Within harmonic transition-state theory on r2SCAN+rVV10//rev-vdW-DF2, AlH(CH3)2* ⟶ AlH(CH3)* + CH3* on Al/Sc-terminated Al3Sc(111) with an Br areal density of 8.6 atoms per nm² (simulation cell of 1.16 nm² in the surface plane) (remark: the same calculation in rev-vdW-DF2 missed its lab check on clean surfaces' barriers; an adsorbed state may be short-lived; no saddle, and the path may rise further) is found to have a log10 of the reverse reaction rate per site in s⁻¹ at unit coverages and 300 °C of 7.7.

Within harmonic transition-state theory on r2SCAN+rVV10//rev-vdW-DF2, the reaction Si3H8* → SiH3SiH2* + SiH3* on Ni/Si-terminated NiSi(111) precovered with 1.9 Me-amd per nm² (1.54 nm² cell, Me-amd: N,N'-dimethylacetamidinate) (remark: the same calculation in rev-vdW-DF2 missed its lab check on clean surfaces' barriers; the layer rearranges into a higher form than its reference, and a lower one may exist; the search may have missed a lower arrangement of the layer; the barrier may be far too high, as the top wasn't joined to the reactant; no saddle, as the path falls straight to the products) is found to have a log10 of the reverse reaction rate per site in s⁻¹ at unit coverages and 300 °C of -3.9 and a log10 of the reactive sticking probability at 300 °C, assuming no blocking by the layer of -6.8.